Simulation summary

Q: What does PBEsol+SOC give for hexagonal CaCo3SnGe [P-6m2] (on the lattice of CaRh3SnGe)?
A: The density of states within about 0.2 eV of the Fermi energy is 1.228 states/eV per atom, the maximum local spin moment is 0.171 μB and the largest magnitude of the atomic orbital moment μL is 0.021 μB.